Computed values

scalar-relativistic MP2 run on isolated neutral Br–Sn diatomic system, lowest electronic state found, relative to the separate atoms (remark: not checked against measurements) finished: interaction energy (0.4 Å apart) = 5009.2 eV, interaction energy (0.45 Å apart) = 3524.0 eV, interaction energy (0.5 Å apart) = 2549.0 eV, interaction energy (0.6 Å apart) = 1446.8 eV, interaction energy (0.7 Å apart) = 874.4 eV, interaction energy (0.8 Å apart) = 534.4 eV
r2SCAN+rVV10 run on methylated amorphous SiO2 with 2.8 × 10¹⁴ Si-CH3/cm² and 1.4 × 10¹⁴ OH/cm² (SiOCH model), reaction Ru(acac)2(CO)2 → Ru(acac)2(CO)* + CO (Ru(acac)2(CO)2 = bis(acetylacetonato)dicarbonylruthenium) at a full inhibitor layer of (dimethylamino)trimethylsilane (bound by SiMe3(NMe2) + H* → SiC3H9* + C2H7N; 0.7 per nm²), 1.45 nm² cell (remark: one patch of a glass that a learned potential made; the slab may have a lower form) finished: Bader charge of the reacting O atom at the transition state = -1.68 e, Bader charge of the reacting Ru atom at the transition state = 1.38 e, Bader charge of the reacting C atom at the transition state = 1.21 e